MACE-MPA-0 (machine-learned potential) predicts that θ-TaN in P6̄m2 ((0001) in-plane biaxial strain of -1.2%) has a lowest zone-center optical phonon frequency (negative if imaginary) of 426.9 cm-1.

LDA gives PbCaSb₄O₁₂ in P3̄1m a calculated Eg^dir of 2.713 eV.